Crystal  Space group  Theory  Result
trigonal IrScAcO6  #149  DFT-r2SCAN  nearest neighbours (Ir–O) 1.93 Å; nearest neighbours (Sc–O) 2.09 Å; nearest neighbours (Ac–O) 2.52 Å
tetragonal Ga2CuNiY  #119  DFT-r2SCAN  nearest neighbours (Cu–Ga) 2.38 Å; nearest neighbours (Ni–Ga) 2.38 Å; nearest neighbours (Y–Ga) 3.16 Å
monoclinic NpBi2Na3Se6  #12  r2SCAN+rVV10  nearest neighbours (Bi–Se) 2.95 Å; nearest neighbours (Np–Se) 2.95 Å; nearest neighbours (Na–Se) 2.99 Å
tetragonal Rh2CaAs2  #129  DFT-r2SCAN  nearest neighbours (Rh–As) 2.42 Å; nearest neighbours (Ca–As) 3.22 Å
ScCu4P2  R-3m  DFT-r2SCAN  nearest neighbours (Cu–P) 2.31 Å; nearest neighbours (Sc–P) 2.76 Å
rhombohedral Bi2Sn4P  #166  r2SCAN+rVV10  nearest neighbours (Sn–P) 2.84 Å; nearest neighbours (Sn–Bi) 3.00 Å
orthorhombic Al5Co6Mn  #65  DFT-r2SCAN  nearest neighbours (Co–Al) 2.45 Å; nearest neighbours (Mn–Co) 2.46 Å
rhombohedral Ga2Zn3Se6  #146  DFT-r2SCAN  nearest neighbours (Zn–Se) 2.37 Å; nearest neighbours (Ga–Se) 2.42 Å
rhombohedral YLi2RbCl6  #148  r2SCAN+rVV10  nearest neighbours (Li–Cl) 2.53 Å; nearest neighbours (Y–Cl) 2.63 Å; nearest neighbours (Rb–Cl) 3.26 Å
Sr3Ga2Al4  C2/m  DFT-r2SCAN  nearest neighbours (Ga–Al) 2.63 Å; nearest neighbours (Sr–Al) 3.22 Å
orthorhombic NiCo  #59  DFT-r2SCAN  nearest neighbours (Ni–Ni) 2.44 Å; nearest neighbours (Co–Ni) 2.45 Å
orthorhombic Y3Ba3NaSi6O20  #40  DFT-r2SCAN  nearest neighbours (Si–O) 1.58 Å; nearest neighbours (Y–O) 2.24 Å; nearest neighbours (Na–O) 2.35 Å; nearest neighbours (Ba–O) 2.63 Å